{"formula": "the reaction Ir(EtCp)* → Ir(cyclo[C(CHCH3)CHCHCHCH])* + H* on Ir(111)", "xc": "optB88-vdW//rev-vdW-DF2", "remark": "the same calculation in rev-vdW-DF2 missed its lab check", "forward activation barrier from the adsorbed reactant [eV]": 0.81}
{"formula": "barium-doped HfO2 in the polar Pca2_1 phase, Ba on 9.38% of cation sites with compensating V_O on 4.69% of O sites", "case": "stress-free, one quasi-random Hf29Ba3O61 cell", "xc": "DFT-LDA", "remark": "not checked against measurements; a more distorted form of the stress-free polar phase is lower", "theoretical energy gap (counting any defect levels) [eV]": 3.50}